In2Sc2Cd2O7N (Cm), close pair by HSEsol => calculated largest spacing between adjacent energy levels near the Fermi level 1.242 eV, calculated energy separation between the highest filled and lowest empty states 0.692 eV
rutile GeO2 (#136), (001) slab, 7.2 Å film by HSE06@PBE => valence band maximum below the vacuum level 8.3 eV
CuAl2S4 (#160), 2D form, 2 layers by PBE+D3(BJ) => cleavage energy Ecl 0.8 J/m2
RuWO5 (Amm2) by DFT (PBE) (remark: doubtful: it includes the strain energy of another functional's geometry) => enthalpy of formation -1.5 eV/atom